First-principles data

| Formula | Symmetry | System | Functional | Remark | E − E(Cm order, 100% unlike pairs) [meV/atom] |
|---|---|---|---|---|---|
| CsIBr | C2/m | C2/m order with 100% unlike pairs | DFT (LDA) | doubtful: it includes the strain energy of another functional's geometry | -23.82 |
| Si4CSn2Ge | P1 | Cm order with 67% unlike pairs | PET-OMAD-S (machine-learned potential) | - | -3.548 |